Formula	Symmetry	Case	Functional	Remark	Result
corundum (aluminium oxide)	-	Ca-La pair (Ca_Al–La_Al), charge 0, spin 1/2, about C1 symmetry, nucleus: O with 3 Al at 1.86 to 1.96 Å and 1 Ca at 2.47 Å, with the most spin	r2SCAN on HSE06 geometries	in a test radical the isotropic part was over 25% off the all-electron value	a_iso(¹⁷O) -77.2 MHz; anisotropic ¹⁷O hyperfine coupling constant b (A∥ = a + 2b) -70.5 MHz
HfO2	Pca21	Al on Hf's site next to Si on Hf's site, charge 0, spin 1/2, about C1 symmetry, nucleus: O with 1 Al at 1.95 Å and 2 Hf at 2.25 to 2.41 Å, with the most spin	HSE	a lower, rearranged state exists; the electron may be partly the host's own	a_iso(¹⁷O) -50.9 MHz; anisotropic ¹⁷O hyperfine coupling constant b (A∥ = a + 2b) -118 MHz; e²qQ/h for ¹⁷O -12.0 MHz; asymmetry parameter η 0.17; local spin population from Voronoi analysis 0.766 electrons; Ns↑ − Ns↓ in the atom's PAW sphere 0.012 electrons